Simulation summary

dimerized Si(100)-(2×1) surface saturated with one H atom per dimer atom, reaction Mo(C6H6)2 → Mo(C6H6)* + C6H6, 1.18 nm² cell, gas at 10 Pa / transition-state theory on optB88-vdW//r2SCAN+rVV10 (remark: r2SCAN+rVV10 missed its lab check on sticking probabilities; a lower path may exist; other bonds change too; the saddle covers only part of the step) / Arrhenius activation energy of the reaction from the adsorbed state (250 °C): 1.53 eV / log10 of the rate constant of the reaction from the adsorbed state in s⁻¹ (250 °C): -1.5 / log10 of the reverse rate constant in s⁻¹ (250 °C): 2.5
methylated a-SiO2 (SiOCH model) with 2.8 Si-CH3 and 1.4 OH per nm², reaction [C2H3O2]* + Ru(dmpd)2 → dmpd* + [C2H3O2]Ru(dmpd) (Ru(dmpd)2 = bis(2,4-dimethylpentadienyl)ruthenium) at a full inhibitor layer of acetic acid (bound by AcOH + OH* → C2H3O2* + H2O; 0.7 per nm²), 1.45 nm² cell / rev-vdW-DF2//r2SCAN+rVV10 (remark: not checked against measurements; one patch of a glass that a learned potential made; the slab may have a lower form) / reaction energy (from the separated reactants to the separated products): 1.56 eV
amorphous InGaZnO4 (a-InGaZnO4), O atom (bonded to 2 Ga and 1 Zn; 3.31 Å from the defect) at interstitial H (charge +1; as a hydroxyl; nearest metals Ga at 2.4 Å, Ga at 2.5 Å, In at 2.5 Å, In at 2.6 Å and Zn at 3.3 Å) / LAK on r2SCAN geometries (remark: such values missed their lab check; a learned potential made the glass) / quadrupole coupling C_Q of ¹⁷O: 5.17 MHz
SiMe3(NHSiMe3) adsorbed on a free monolayer of h-BN, coverage 0.74 per nm², intact / rev-vdW-DF2//r2SCAN+rVV10 (remark: not checked against measurements) / adsorption energy (negative if bound): -0.49 eV